Calculated properties

Calculations on CoNiAl2 (P4/mmm) with LDA (remark: doubtful) yield a bulk modulus of 196 GPa.
Calculations on Ta3As2P (Cmcm) with PET-OMAD-S (machine-learned potential) yield a bulk modulus of 178 GPa.
With PET-MAD-S 1.6 (machine-learned potential), we obtain for BNb2P (P63/mmc) a bulk modulus of 192 GPa.
Calculations on Li4PCl (R-3m) with PBEsol yield a bulk modulus of 24 GPa.
With PBEsol, we obtain for In2AlGaSb4 (I-42m) a bulk modulus of 46 GPa.
Calculations on LiNaS2 (C2/m) with PET-OMat-S (machine-learned potential) yield a bulk modulus of 26 GPa.
Calculations on MoTe4W (Pmma) with LDA yield a bulk modulus of 52 GPa.
Calculations on Co4Mo3Si4V (P-43m) with PET-OMat-S (machine-learned potential) yield a bulk modulus of 191 GPa.
Calculations on CdS2Se2Zn3 (P3m1) with Stillinger-Weber (force field) yield a bulk modulus of 74 GPa.
Calculations on SnBiSbTe4 (R3m) with LDA yield a bulk modulus of 42 GPa.
With PET-OMat-S+D3(BJ) (machine-learned potential), we obtain for Ge2N4Si (P21/m) a bulk modulus of 196 GPa.
Calculations on NbO8ScTaY (P2) with MACE-MPA-0 (machine-learned potential) yield a bulk modulus of 136 GPa.